We ran DFT (r2SCAN) on Cl at the Σ3 (112)[1-10] coherent twin boundary in bcc Mo (occupying Mo lattice sites, 8.22 solutes per nm²) (remark: the solute changed the boundary's structure) and found that its closest Cl-Mo approach is 2.50 Å, its shortest chlorine-chlorine distance is 2.73 Å, its q_Bader(Cl solute) is -0.73 e and its expansion normal to the boundary relative to the clean boundary is -0.16 Å.